{"compound": "GaNiSc₂", "space_group": "#123", "method": "DFT-r2SCAN", "a-axis length [Å]": 3.238, "lattice parameter c [Å]": 6.562, "density [g/cm^3]": 5.268, "mean nearest-neighbor separation [Å]": 2.784}
{"compound": "Ni₄Pt₄Ta", "space_group": "#139", "method": "DFT-PBEsol", "density [g/cm^3]": 16.53, "mean nearest-neighbor separation [Å]": 2.600, "a-axis length [Å]": 7.953, "lattice parameter c [Å]": 3.800, "average of the 12 shortest interatomic distances from the Ta site [Å]": 2.688}
{"compound": "CuMg₇O₈", "space_group": "#123", "method": "HISS", "volume [Å³/atom]": 9.2}
{"compound": "PtGaAlTl₆O₈", "space_group": "#216", "method": "MACE-MPA-0 (machine-learned potential)", "E_f [eV atom⁻¹]": -1.22}
{"compound": "Pt₃Ru", "space_group": "#129", "method": "PBEsol+DMFT", "largest lasting magnetic moment of any d shell in the paramagnetic regime [μB]": 0.128, "maximum short-time (τ = 0) d-shell moment [μB]": 1.603, "effective mass enhancement": 1.044}
{"compound": "ordered In₀.₈Al₀.₂P₀.₆Sb₀.₂As₀.₂", "space_group": "#9", "system": "100% unlike-species pairs, P1 ordering", "method": "DFT-HSE06", "volume [Å³/atom]": 26.7}
{"compound": "Au₅La", "space_group": "#216", "method": "DFT-PBEsol", "E_f [eV atom⁻¹]": -0.50}
{"compound": "CuTa₃", "space_group": "#65", "system": "8 GPa", "method": "DFT-r2SCAN", "D(E) averaged from about 0.2 eV below to about 0.2 eV above EF [states/eV per atom]": 0.793, "average electron speed at the Fermi level [10⁵ m/s]": 4.478}
{"compound": "FeCo₃Mn₄", "space_group": "#123", "method": "DFT (LDA)", "lowest optical phonon frequency at Γ (imaginary shown as negative) [cm^-1]": 124.1}
{"compound": "Ga₂AuAgSm", "space_group": "#129", "method": "DFT-HSE06", "magnetic moment [μB per atom]": 1.23}
{"compound": "NbC", "space_group": "F-43m", "experimental value": "NbC (Fm-3m): Debye temperature = 742 K (from elastic constants, per gram-atom basis, average or preferred value)", "method": "DFT-r2SCAN", "longitudinal sound velocity vl (polycrystalline) [km/s]": 7.179, "transverse elastic wave velocity in the polycrystal [km/s]": 3.528, "Debye temperature derived from elastic moduli [K]": 488.1}
{"compound": "NbSnVS₆", "space_group": "#8", "method": "HSE06+D3(BJ)", "highest spin magnetic moment among all atomic sites [μB]": 1.723}